[rev-vdW-DF2] a bilayer of α-In2Se3 (fourfold side up) on α-In2Se3 (fourfold side down) in AbBcA BcAaB stacking, sites lettered from the bottom, anions in capitals (remark: not checked against measurements): calculated band gap = 0.45 eV
[r2SCAN+rVV10] zinc blende Ga0.75Sc0.25N with O on 6.25% of the anion sites and compensating vacancies on 2.08% of the cation sites, zero pressure, one Ga35Sc12N45O3 SQS (remark: the same calculation in HSE06 missed its lab check): calculated band gap (counting any defect levels) = 1.93 eV